First-principles data

Formula; Symmetry; System; Method; Remark; Top optical phonon [cm⁻¹]; experimental value
Zr5Co; P4/mmm, tetragonal; -; HSEsol; without LO-TO splitting; 217; -
beta-elemental tin; -; +0.5% [001] uniaxial strain; GGA-PBEsol; without LO-TO splitting; 132; unstrained Sn (β-Sn, I41/amd): highest zone-centre phonon = 132.5 cm⁻¹ (Γ5 mode, neutron scattering)
ZnHfN2; I41/amd; -; LDA; without LO-TO splitting; 580; -
InGaAlBAs4; I-4, tetragonal; -; GGA-PBEsol; without LO-TO splitting; 556; -